DFT results

* In4Ba9N in I4/m: r²SCAN n(N 2p) per atom summed over filled states 4.7, centroid of the occupied N 2p PDOS (E_F = 0) -1.63 eV